When Pt2Ag3 (space group Pm) is calculated with r2SCAN, the Pt-5d N(EF) per eV per Pt atom is 0.71 and the Ag-4d N(EF) per eV per Ag atom is 0.061.

When Au3In2Li3 (space group R3m) is calculated with r2SCAN, the Au-5d N(EF) per eV per Au atom is 0.083, the In-5s N(EF) per eV per In atom is 0.090 and the In-5p N(EF) per eV per In atom is 0.59.